{"compound": "MgMoF5", "space_group": "C2/c", "system": "Ca substituting for Mg, 1 in 4", "method": "HSE", "remark": "not the ground state; doubtful: it includes the strain energy of another functional's geometry", "energy of substitution [eV]": -1.4}
{"compound": "PtNiCu2", "space_group": "I4/mmm", "system": "zinc incorporated on the nickel sublattice, site fraction 1/8", "method": "r²SCAN", "near-Fermi-level density of states (DOS, window half-width ≈ 0.4 eV) [states/eV per atom]": 1.082}
{"compound": "(110)-oriented Nb4W3Mo4 surface", "space_group": "C2/m", "system": "d_slab = 8.9 Å", "method": "HISS", "remark": "doubtful: it includes the strain energy of another functional's geometry", "specific surface energy [J/m2]": 3.4}
{"compound": "(100)-oriented Au8Ag3 surface", "space_group": "C2/m", "system": "d_slab = 8.8 Å", "method": "r²SCAN", "specific surface energy [J/m2]": 1.1}